First-principles data

Crystal & Case & Theory & Remark & In 1s binding energy shift without final-state effects, relative to the In average in the defect-free film [eV] & ΔE_B(In 1s, initial state) with respect to the same site in the defect-free cell [eV] \\
\hline
amorphous InGaZnO4 (a-InGaZnO4) & In atom (bonded to 5 O; 3.97 Å from the defect) at interstitial H (charge -1; as a hydroxyl; nearest metals Ga at 2.4 Å, Ga at 2.4 Å, Zn at 2.6 Å, Zn at 3.1 Å and Zn at 3.1 Å) & DFT-r2SCAN & not checked against measurements; a learned potential made the glass; metals trap two of the electrons, and in HSE06 such forms are almost never as stable as charge +1; includes a lasting rearrangement of the glass; without the cell's charged background, about 0.2 eV higher per unit of positive charge; with the core hole its sign may differ & -0.33 & 0.09 \\